First-principles data

* zinc-blende GeSi (#216), +2.4% isotropic strain within the (110) plane: DFT (PBE) energy relative to the unstrained cell 13.31 meV/atom, mean in-plane stress, positive in tension 3.884 GPa
* Cd<sub>5</sub>S<sub>3</sub>Se<sub>3</sub>Zn (#156): DFT (r2SCAN) formation energy -0.80 eV per atom
* Hf<sub>3</sub>N<sub>5</sub>Zr<sub>2</sub> (#166): DFT-LDA formation energy -2.41 eV per atom
* L12 Ag<sub>3</sub>Mg: SevenNet-0 (machine-learned potential) formation energy -0.16 eV per atom
* Co<sub>3</sub>Fe<sub>2</sub>Ni<sub>3</sub> (#69), -4.5% strain along the [010] axis, no transverse cell relaxation: EAM (force field) energy relative to the unstrained cell 14.01 meV/atom, uniaxial stress, positive in tension -9.124 GPa
* InCu3O2 (Pmma): DFT (r2SCAN) longest distance from In to its first shell of neighbours 2.402 Å
* Li<sub>2</sub>NbO<sub>6</sub>Ta (#25): DFT (PBEsol) (remark: doubtful) hole mass (harmonic mean over directions) 1.530 m_e
* BiCsO<sub>6</sub>Zr<sub>2</sub> (#123): MACE-MPA-0+D3(BJ) (machine-learned potential) volume 14.8 Å³ per atom
* Ni7Pd (Fm-3m): EAM (force field) volume 11.5 Å³ per atom
* MgSnV2O8 (Amm2): DFT (PBE) lattice constant a 5.932 Å, lattice constant b 5.456 Å, lattice constant c 9.261 Å, density 4.132 g/cm³, mean distance to the nearest neighbour 1.859 Å
* BiLiO<sub>6</sub>Zr<sub>2</sub> (#123): DFT (PBE) electron effective mass 0.46 electron masses
* NiPdSi (#216), in the PtPdSi lattice: WC magnetic moment 0.00 μB per atom
* AgBr<sub>4</sub>CuRb (#131): DFT (PBE) (remark: doubtful: it includes the strain energy of another functional's geometry) energy relative to the I-4m2 order 0.311 meV/atom
* AuInSeTe (P3m1), at 2 GPa: DFT (PBE) volume 30.3 Å³ per atom
* CuMo<sub>9</sub>Ti<sub>2</sub> (#12), +3.38% shear, axes [100] and [001]: DFT (PBEsol) density of states within about 0.4 eV of the Fermi level 0.739 states/eV per atom, energy relative to the unstrained cell 4.674 meV/atom
* Ge<sub>2</sub>O<sub>8</sub>SiZr (#65), -0.8% isotropic strain within the (001) plane: DFT (PBEsol) longest distance from Ge to its first shell of neighbours 1.937 Å, strain normal to the (001) plane 0.511 %
* Cu<sub>3</sub>InO<sub>7</sub>Sr<sub>2</sub> (#47), at 8 GPa: PET-MAD-S 1.6 (machine-learned potential) volume 11.6 Å³ per atom
* CGeHf<sub>2</sub> (#44): DFT (r2SCAN) density 12.00 g/cm³, mean distance to the nearest neighbour 2.337 Å, lattice constant a 3.182 Å, lattice constant b 7.596 Å, lattice constant c 5.057 Å
* AlIn<sub>4</sub>P<sub>5</sub> (#44), at 6 GPa: GLLB-SC electron effective mass 0.14 electron masses
* Cs<sub>2</sub>PbSe<sub>3</sub> (#12): DFT-LDA (remark: doubtful) electron effective mass 1.38 electron masses
* cubic SrTiO3 (Pm-3m): rev-vdW-DF2 calculated smallest direct gap 2.171 eV; vs lab value: smallest direct gap 3.75 eV (cubic perovskite, Γ-Γ)
* Li<sub>2</sub>S<sub>7</sub>SrTa<sub>2</sub> (#139), at 8 GPa: DFT (PBE) lattice constant a 4.803 Å, lattice constant c 18.82 Å, density 5.263 g/cm³, mean distance to the nearest neighbour 2.439 Å, shortest distance from Sr to its first shell of neighbours 3.228 Å, longest distance from Sr to its first shell of neighbours 3.396 Å
* GeHfN<sub>2</sub> (#123): revPBE lowest optical phonon at the zone centre (negative if imaginary) -103.3 cm⁻¹
* HfO<sub>8</sub>Si<sub>2</sub>Zr (#119), +6.75% shear, axes [110] and [001]: DFT (PBE) (remark: doubtful) electron effective mass 2.19 electron masses